DFT results

Within transition-state theory on rev-vdW-DF2//r²SCAN+rVV10 (no better than guessing on published processes), the initial uptake of HfCl4 after the inhibitor aniline (100 Pa; a layer with a one-molecule gap in each cell wherever it stays) on bare TiN(100) vs. amorphous SiO₂ (4.1 OH nm⁻²) (precursor partial pressure 10 Pa) (remark: this method missed its lab check on sticking probabilities; first steps on ideal surfaces, not a film's selectivity; one patch of a glass that a learned potential made; the slab has a lower form; this approach missed its lab check on selectivity; uptake on TiN(100) is rough) is found to have a log₁₀(r(TiN(100))/r(SiO₂)), T = 150 °C of -4.9, a log₁₀(r(TiN(100))/r(SiO₂)), T = 250 °C of -4.2 and a log₁₀(r(TiN(100))/r(SiO₂)), T = 350 °C of -3.4.